Calculated properties

At the DFT-r2SCAN level, niobium manganese ruthenium germanide (NbMnRuGe) (F4̄3m) shows a first-neighbor distance r(Mn–Ge) of 2.62 angstrom, a first-neighbor distance r(Nb–Mn) of 2.62 angstrom and a first-neighbor distance r(Nb–Ru) of 2.62 angstrom.

According to DFT-r2SCAN, yttrium aluminum germanide (Y₂AlGe₂) (Immm) has a closest Ge–Ge contact distance of 2.60 angstrom, a first-neighbor distance r(Al–Ge) of 2.66 angstrom and a first-neighbor distance r(Y–Ge) of 3.03 angstrom.

At the DFT-r2SCAN level, Gd(SeO₄)Cl (C2/m) shows a first-neighbor distance r(Se–O) of 1.62 angstrom, a first-neighbor distance r(Gd–O) of 2.34 angstrom and a first-neighbor distance r(Gd–Cl) of 2.71 angstrom.

At the DFT-r2SCAN level, SrRhIn₂Al₂ intermetallic (Pmma) shows a first-neighbor distance r(Rh–Al) of 2.38 angstrom, a first-neighbor distance r(Rh–In) of 2.85 angstrom and a first-neighbor distance r(Sr–Al) of 3.31 angstrom.

According to r2SCAN+U, potassium titanium fluoride (K₅Ti₃F₁₄) (P4/mnc) has a first-neighbor distance r(Ti–F) of 1.93 angstrom and a first-neighbor distance r(K–F) of 2.57 angstrom.

At the DFT-r2SCAN level, Eu(BF₄)₂ (C2/m) shows a first-neighbor distance r(B–F) of 1.39 angstrom and a first-neighbor distance r(Eu–F) of 2.53 angstrom.

According to r2SCAN+rVV10, sodium dysprosium thulium telluride (Na₃DyTm₂Te₆) (C2/m) has a first-neighbor distance r(Tm–Te) of 3.04 angstrom, a first-neighbor distance r(Dy–Te) of 3.07 angstrom and a first-neighbor distance r(Na–Te) of 3.18 angstrom.

According to DFT-r2SCAN, Ca₂Pt₄AlSn₃ intermetallic (P4̄m2) has a first-neighbor distance r(Pt–Sn) of 2.61 angstrom, a first-neighbor distance r(Pt–Al) of 2.62 angstrom and a first-neighbor distance r(Ca–Sn) of 3.37 angstrom.

According to DFT-r2SCAN, RbTe₃O₆F (R3̄) has a first-neighbor distance r(Te–O) of 1.90 angstrom, a first-neighbor distance r(Te–F) of 2.46 angstrom and a first-neighbor distance r(Rb–F) of 2.83 angstrom.

At the r2SCAN+rVV10 level, Ag₂SnGeBr₆ (R3) shows a first-neighbor distance r(Ge–Br) of 2.60 angstrom, a first-neighbor distance r(Ag–Br) of 2.73 angstrom and a first-neighbor distance r(Sn–Br) of 2.81 angstrom.

According to r2SCAN+U, VSb(PO₄)₂ (P2₁/m) has a first-neighbor distance r(P–O) of 1.49 angstrom, a first-neighbor distance r(V–O) of 1.95 angstrom and a first-neighbor distance r(Sb–O) of 2.01 angstrom.

At the DFT-r2SCAN level, lanthanum zirconium palladium antimonide (LaZrPd₂Sb₂) (P3̄m1) shows a first-neighbor distance r(Pd–Sb) of 2.72 angstrom, a first-neighbor distance r(Zr–Pd) of 2.91 angstrom and a first-neighbor distance r(La–Sb) of 3.29 angstrom.

At the r2SCAN+rVV10 level, potassium lithium cerium sulfide (K₄LiCe₃S₈) (R3̄m) shows a first-neighbor distance r(Ce–S) of 2.75 angstrom, a first-neighbor distance r(Li–S) of 2.84 angstrom and a first-neighbor distance r(K–S) of 3.15 angstrom.

At the DFT-r2SCAN level, SrAu₃Zn intermetallic (I4mm) shows a first-neighbor distance r(Au–Zn) of 2.47 angstrom and a first-neighbor distance r(Sr–Au) of 3.42 angstrom.

According to DFT-r2SCAN, VMo₂Cr intermetallic (F4̄3m) has a closest Mo–Mo contact distance of 2.65 angstrom, a first-neighbor distance r(V–Cr) of 2.65 angstrom and a first-neighbor distance r(V–Mo) of 2.65 angstrom.

At the DFT-r2SCAN level, Mn₆Rh₅Pt intermetallic (Immm) shows a first-neighbor distance r(Mn–Rh) of 2.62 angstrom and a first-neighbor distance r(Mn–Pt) of 2.65 angstrom.